- InCN2F (Pmmm): HSE06 low-frequency dielectric constant 10.0
- TaCaCsO4 (P2_1/m): r2SCAN low-frequency dielectric constant 68.9
- Na3VO4 (Pmn21): r2SCAN+rVV10 low-frequency dielectric constant 4.9
- Na3H3O2 (C2): r2SCAN low-frequency dielectric constant 8.0
- W2NaO6F (Cc): r2SCAN low-frequency dielectric constant 36.8
- CuBaBr3 (Cc): r2SCAN+rVV10 low-frequency dielectric constant 8.0
- CuLaOS (P4/nmm): r2SCAN low-frequency dielectric constant 20.8
- NaNbS2 (P63/mmc): r2SCAN low-frequency dielectric constant 12.2